{"compound": "WRu6Al5 intermetallic", "space_group": "Cmmm, no. 65", "method": "PBEsol", "compression modulus [GPa]": 240}
{"compound": "tantalum niobium sulfide (TaNbS4)", "space_group": "R3m, no. 160", "method": "rVV10", "compression modulus [GPa]": 52}
{"compound": "lead mercury sulfide (PbHg3S4)", "space_group": "P-43m, no. 215", "method": "MACE-MPA-0 (machine-learned potential)", "compression modulus [GPa]": 39}
{"compound": "NaBaZnSb", "space_group": "F-43m", "system": "on the lattice of NaBaHgSb", "method": "PET-OMat-S+D3(BJ) (machine-learned potential)", "compression modulus [GPa]": 24}
{"compound": "NbCuAl", "space_group": "Imma", "system": "on the lattice of ZrCuAl", "method": "r²SCAN", "compression modulus [GPa]": 100}
{"compound": "Cr2Ga2Se5", "space_group": "P-3m1", "method": "rVV10", "compression modulus [GPa]": 42}
{"compound": "MgAg3 intermetallic", "space_group": "Pmmn, no. 59", "method": "PET-MAD-S 1.6 (machine-learned potential)", "compression modulus [GPa]": 74}
{"compound": "hafnium cobalt selenide (Hf4CoSe8)", "space_group": "C2/m, no. 12", "method": "PET-OMat-S (machine-learned potential)", "compression modulus [GPa]": 48}
{"compound": "SiSb4Se7", "space_group": "P-3m1, no. 164", "method": "rVV10", "compression modulus [GPa]": 41}
{"compound": "Sc3Tl intermetallic", "space_group": "Pm-3m, no. 221", "method": "optPBE-vdW", "compression modulus [GPa]": 61}
{"compound": "Pd3Al intermetallic", "space_group": "Pm-3m, no. 221", "method": "PBEsol", "compression modulus [GPa]": 192}
{"compound": "SrCuF6", "space_group": "R-3m", "method": "SevenNet-0 (machine-learned potential)", "compression modulus [GPa]": 52}
{"compound": "FeCoPd2", "space_group": "Pmmm", "method": "EAM (force field)", "compression modulus [GPa]": 186}
{"compound": "Pt5CuAl4", "space_group": "P4/mmm", "method": "PET-OMat-S (machine-learned potential)", "compression modulus [GPa]": 184}
{"compound": "rocksalt gallium monophosphide", "space_group": "Fm-3m, no. 225", "method": "r²SCAN", "compression modulus [GPa]": 99, "expt.": "GaP (F-43m): bulk modulus = 88.3 GPa"}
{"compound": "CaCu", "space_group": "P63/mmc", "method": "r²SCAN", "compression modulus [GPa]": 31}
{"compound": "HfWS2Se2", "space_group": "Cm, no. 8", "method": "rVV10", "compression modulus [GPa]": 42}
{"compound": "MnCu3Al2 intermetallic", "space_group": "P4/mmm, no. 123", "method": "MACE-MPA-0 (machine-learned potential)", "remark": "not the ground state", "compression modulus [GPa]": 126}
{"compound": "InSb", "space_group": "R3m", "system": "on the lattice of BiSb", "method": "PBEsol", "compression modulus [GPa]": 23, "expt.": "unstrained InSb (F-43m): bulk modulus = 46.6 GPa (293 K)"}
{"compound": "BeCd2Se2Te", "space_group": "P3m1, no. 156", "method": "MACE-MPA-0 (machine-learned potential)", "compression modulus [GPa]": 49}
{"compound": "NiCu4Al5 intermetallic", "space_group": "P3m1, no. 156", "method": "PET-OMat-S (machine-learned potential)", "compression modulus [GPa]": 111}
{"compound": "HgZnSTe", "space_group": "R3m, no. 160", "method": "SevenNet-0 (machine-learned potential)", "compression modulus [GPa]": 45}
{"compound": "LaIr2GeSi", "space_group": "I4mm, no. 107", "method": "PET-OMat-S (machine-learned potential)", "compression modulus [GPa]": 134}
{"compound": "Ag3NbS3Se", "space_group": "R3m, no. 160", "method": "PET-OMat-S (machine-learned potential)", "compression modulus [GPa]": 24}